formula  space group  case  theory  remark  result
NaSbO3·H2O  C2/m  -  r²SCAN+rVV10  -  theoretical energy band gap 3.66 eV
double perovskite La2MgGeO6  -  -  HSE06, of the electrons alone, at long wavelengths  -  birefringence Δn 0.037; optical index n 2.035
Bi1 In3 S6  C2/m  -  r²SCAN+rVV10  -  ρ 5.19 g/cc; energy relative to competing phases 38 meV per atom; cohesive energy Ec 3.55 eV/atom
Lu1 Na3 O24 Re2 Sr2 W4  I-4  -  HSE06  -  atomic volume 13.8 Å³/atom
C2 O2 Zr3  R-3m  -  r²SCAN  -  B0 224 GPa
Mo1 Sc1 W2  P4/nmm  -  PBEsol  -  theoretical energy band gap 0.00 eV
Ga7 Nb1 O12  P-1  -  r²SCAN  -  net magnetization 0.00 μB per atom
As1 In3 Se3  Cm  -  r²SCAN+rVV10  -  net magnetization 0.00 μB per atom
Bi2 Ca1 O9 Ta2  Cmc2_1  -  r²SCAN  -  G-modulus 67 GPa; Young's modulus 159 GPa
Ca11 Ge17 O48 Pt2  P1  -  HSE06  -  net magnetization 0.00 μB per atom
Cu2 Ho3 Si4  P-62m  -  r²SCAN  -  atomic volume 18.4 Å³/atom
Bi1 C1 La3  Pm-3m  -  r²SCAN+rVV10  -  B0 67 GPa
Ba3Sr2Sc4NbO13  P-1  -  r²SCAN  -  surface energy γ of the lowest-energy face in its most stable termination 0.66 J/m²
Bi1 O7 V1 W1  P2_1  -  r²SCAN+rVV10  -  net magnetization 0.00 μB per atom
TiNi6Pt4ZnAl8  I4/mmm  -  PBEsol  -  net magnetization 0.00 μB per atom
Cs1 K3  P6_3/mmc  -  r²SCAN  the magnetic order is undecided  maximum local moment m_max 0.08 μ_B; saturation magnetization 0.02 T; magnitude of the spin polarisation P at the Fermi energy 27 %
Cu2 Se1 Si1 Te2  Cc  -  HSE06  -  theoretical smallest direct gap 0.76 eV; theoretical Eg (with SOC) 0.64 eV
Be8 Po1 Te9 Zn2  Cm  H in an interstitial position (H(i))  r²SCAN+rVV10, against HSE06's band edges  -  depth of the defect's deepest level from the nearer band edge 0.45 eV; depth of the donor charge transition level from the CBM 1.81 eV; acceptor CTL w.r.t. VBM 0.45 eV; formation energy of H_i⁺ at the VBM 1.57 eV
Cl1 Ga1 H2 O2  P2_1/c  -  r²SCAN  -  ρ 3.38 g/cc; energy relative to competing phases 20 meV per atom; cohesive energy Ec 3.82 eV/atom
Al2 As5 Cu1 Si1 Sn1  Cm  neutral Cu-site vacancy (VCu)  r²SCAN  -  change in net magnetic moment per vacancy 0.00 μ_B
Rh3BO6  Pnma  (111) surface  r²SCAN  may be polar  surface energy γ 1.60 J/m²
Ba2As7Br  P21/m  -  r²SCAN  -  B0 26 GPa
Ba7B30  P4/mmm  face: (1 1 5)  r²SCAN+rVV10  -  area-weighted mean surface energy from the Wulff construction 0.81 J/m²; percentage of total facet area from the dominant form in the equilibrium morphology 72 %; degree of flatness of the equilibrium particle shape 4.89; elongation of the equilibrium crystal habit 1; sphericity of the Wulff shape 0.62; nanoparticle formation energy (size 5 nm) -0.324 eV/atom
Ca1 Hf1 O6 Sr3  R-3c  -  r²SCAN  -  B0 100 GPa
Ca1 Co1 Ru1 Si2  Cmme  -  r²SCAN  -  ρ 5.35 g/cc; energy relative to competing phases 17 meV per atom; cohesive energy Ec 5.14 eV/atom; density of states at the Fermi energy 0.54 per eV per atom
Sc3C2  Fddd  -  r²SCAN  -  formation energy per atom -0.61 eV/atom
Bi1 O6 Sb1 Sc2  R3  -  HSE06  -  theoretical energy band gap 4.34 eV
Al4 As2 Se4 Zn1  C222  -  r²SCAN+rVV10  -  net magnetization 0.00 μB per atom
Al2 Hf2 Nb3 Si2  Pnma  -  r²SCAN  -  G-modulus 103 GPa; Young's modulus 255 GPa
Ca1 Hf2 N4 Sc1  R-3m  -  r²SCAN  -  ρ 8.48 g/cc; energy relative to competing phases -6 meV per atom; cohesive energy Ec 6.72 eV/atom; density of states at the Fermi energy 0.15 per eV per atom
Ca1 Cu1 I2 O2 Sr1  Cmcm  -  r²SCAN+U+rVV10  -  ρ 5.13 g/cc; energy relative to competing phases 21 meV per atom
Mg2HfZrO6  R3  -  HSE06  -  net magnetization 0.00 μB per atom